Calculations on Nb10CuAg (Cmmm) (1 + 1 superlattice) with DFT-r2SCAN yield an average distance from Ag to its 14 nearest neighbors of 3.029 Å.